Computed values

When brittle cleavage along a (0001) sheet of Li solutes occupying Ru lattice sites in Ru in P6_3/mmc, #194 (1 Li per 4 primitive in-plane unit cells (planar density 3.95 × 10¹⁴ cm⁻²), electrically neutral cell, fracture plane between layers initially 2.13 Å apart) is calculated with r2SCAN+rVV10 on r2SCAN geometries (remark: not checked against measurements), the Griffith work of fracture after relaxation (both fracture surfaces together) is 5.63 J m⁻². When decohesion between adjacent (110) planes in CaF2 in Fm-3m, #225 (fluorite-type structure, with a stepped cut in a cell of 3.84 × 10.87 Å) is calculated with r²SCAN (remark: not checked against measurements), the ideal work of separation to form two relaxed surfaces in the most favorable configuration found with r2SCAN is 1.332 J m⁻².